DFT results

| crystal | case | method | remark | ∫(ρ↑ − ρ↓) dV over the atom's Voronoi cell [electrons] |
|---|---|---|---|---|
| ferroelectric orthorhombic hafnium oxide | (C_O–La_Hf) defect complex, charge 0, spin 1/2, on the O site with 4 Hf at a mean 2.18 Å, about C1 symmetry, nucleus: C with 1 O at 1.41 Å, 3 Hf at 2.14 to 2.57 Å and 1 La at 2.58 Å, part of the defect and with the most spin | r²SCAN on HSE06 geometries | the electron may be partly the host's own | 0.593 |